r2SCAN gives γ-FeSi2 (applied [110]–[001] shear of +4.5%) a mean nearest-neighbour (NN) spacing of 2.307 Å, a distance from iron to the closest atom in its first coordination shell of 2.307 Å and a distance from Fe to its farthest first-shell neighbor of 2.320 Å.

r2SCAN+rVV10 gives α-MoO3 ((100)-plane biaxial strain: +1.6%, cell clamped out of plane) a mean nearest-neighbour (NN) spacing of 1.764 Å, a distance from oxygen to the closest atom in its first coordination shell of 1.675 Å and a distance from O to its farthest first-shell neighbor of 1.964 Å.

r2SCAN gives trigonal barium strontium niobium oxide (Ba3SrNb2O9) (space group P-3m1) (+2.4% uniaxial deformation along [11-20], cell otherwise fixed) a mean nearest-neighbour (NN) spacing of 2.174 Å, a distance from niobium to the closest atom in its first coordination shell of 1.889 Å and a distance from Nb to its farthest first-shell neighbor of 1.900 Å.

r2SCAN predicts that orthorhombic lead tin cadmium selenide (PbSnCdSe3) (space group Imm2) (at the lattice parameters of PbSnZnSe3) has a mean nearest-neighbour (NN) spacing of 2.841 Å and an average nearest-neighbor distance at the 6-coordinate Cd site of 2.861 Å.

r2SCAN gives tetragonal palladium nickel germanide (PdNiGe2) (space group P4mm) (at the lattice parameters of PdNiSi2) a mean nearest-neighbour (NN) spacing of 2.375 Å and an average nearest-neighbor distance at the 10-coordinate Ge site of 2.579 Å.

PBEsol gives cubic Ag3Zn intermetallic (space group Pm-3m) (at the lattice parameters of Ag3Hg) a mean nearest-neighbour (NN) spacing of 2.922 Å and an average nearest-neighbor distance at the 12-coordinate Zn site of 2.922 Å.

r2SCAN gives Ca2PdCuP2 (space group P-6m2) (+2% biaxial strain in the (0001) plane, other dimensions held) a mean nearest-neighbour (NN) spacing of 2.627 Å, a distance from phosphorus to the closest atom in its first coordination shell of 2.376 Å and a distance from P to its farthest first-shell neighbor of 2.376 Å.

PBEsol predicts that NbCu7 (space group Fm-3m) (+1.6% biaxial strain in the (001) plane) has a mean nearest-neighbour (NN) spacing of 2.595 Å, a distance from copper to the closest atom in its first coordination shell of 2.595 Å and a distance from Cu to its farthest first-shell neighbor of 2.641 Å.

HSE06 predicts that alpha-TeO2 (space group P41212) (+3% biaxial strain in the (001) plane) (remark: doubtful: two programs disagree under PBEsol) has a mean nearest-neighbour (NN) spacing of 1.865 Å and a distance from oxygen to the closest atom in its first coordination shell of 1.865 Å.

r2SCAN predicts that hexagonal C1 S1 Zr2 (space group P63/mmc) (at the lattice parameters of Nb2SC) has a mean nearest-neighbour (NN) spacing of 2.332 Å and an average nearest-neighbor distance at the 3-coordinate Zr site of 2.255 Å.

r2SCAN predicts that tetragonal strontium cadmium hydride (Sr2CdH6) (space group I4/mmm) (at the lattice parameters of Ba2CdH6) has a mean nearest-neighbour (NN) spacing of 2.231 Å and an average nearest-neighbor distance at the 4-coordinate Sr site of 2.535 Å.

PBEsol gives trigonal CuAuNiSn2 intermetallic (space group P3m1) (at the lattice parameters of CuAuAgSn2) a mean nearest-neighbour (NN) spacing of 2.693 Å and an average nearest-neighbor distance at the 11-coordinate Ni site of 2.847 Å.